DFT-r2SCAN run on DyRu0.75Co0.25Si [Pnma], random-alloy phase finished: mean magnitude of the sphere-integrated spin moment per Co atom, omitting 4f moments = 0.65 μ_B